First-principles data

Compound, System, Method, Result
CHOH adsorbed on Mo(110) precovered with 4.5 N(CH3)2 per nm², 1.12 nm² cell, rev-vdW-DF2, shortest C–Mo bond length between adsorbate and surface 2.18 Å; shortest H–Mo bond length between adsorbate and surface 1.93 Å; C–H bond length in the adsorbate 1.17 Å; C–O bond length in the adsorbate 1.42 Å; O–H bond length in the adsorbate 0.98 Å
chd adsorbed on Mo/Si-terminated tetragonal MoSi2(110), "chd: 1,3-cyclohexadiene", rev-vdW-DF2, shortest C–Mo bond length between adsorbate and surface 2.42 Å; shortest C–Si bond length between adsorbate and surface 1.94 Å; shortest H–Mo bond length between adsorbate and surface 2.11 Å; d_max(C-C) within the adsorbate 1.54 Å; C–H bond length in the adsorbate 1.15 Å